DFT results

| Crystal | Space group | System | Functional | Remark | Result |
|---|---|---|---|---|---|
| dissociation of AlH$_{2}$(NH$_{2}$) into AlH(NH$_{2}$) and H in the gas phase | - | - | ωB97M-V//ωB97X-D3(BJ) | not checked against measurements | BDE at 0 K 3.72 eV |
| tetragonal TiAl$_{3}$ | No. 139 | F$_\text{i}$ migration, parallel to the (001) plane, where diffusion is fastest, p(F$_{2}$) = 1 bar, dilute limit, compound formation neglected | r2SCAN+rVV10 + harmonic transition-state theory on rescaled r2SCAN geometries and vibrations | not checked against measurements; beyond the dilute limit, so only a formal value | log₁₀ of the permeability Φ (atoms m⁻¹ s⁻¹) at 100 °C 35.6; log₁₀ of the permeability Φ (atoms m⁻¹ s⁻¹) at 400 °C 27.7; log₁₀ of the permeability Φ (atoms m⁻¹ s⁻¹) at 800 °C 24.1 |